| Formula | Space group | System | Theory | Remark | Result |
|---|---|---|---|---|---|
| alpha-Al2O3 | R-3c | N on O's site next to a vacancy of O, net spin 1 μB at charge +2 and 0 μB at charge +1, in a metastable form at charge +2 | DD-r2SCAN | such values missed their lab check | vertical emission energy if radiative (electron capture at charge +2) 5.64 eV; vertical photoionization energy (electron release from charge +1) 8.91 eV; vertical emission energy if radiative (hole capture at charge +1) 1.24 eV; vertical photoionization energy (hole release from charge +2) 4.51 eV |
| reaction CpH* → (Cp)* + H* on Si-terminated HfSi(210) (axes b < c < a) | - | - | harmonic transition-state theory on r2SCAN+rVV10//rev-vdW-DF2 | the same calculation in rev-vdW-DF2 missed its lab check on barriers; the saddle is mainly another motion than the bond's breaking | log10 of the forward rate constant in s⁻¹ (200 °C) 8.6; log10 of the forward rate constant in s⁻¹ (300 °C) 9.4; log10 of the forward rate constant in s⁻¹ (400 °C) 10.0; log10 of the backward rate constant in s⁻¹ (300 °C, per site at unit coverages) 2.6; log10 of the reaction probability per collision from the gas (300 °C) 0.0 |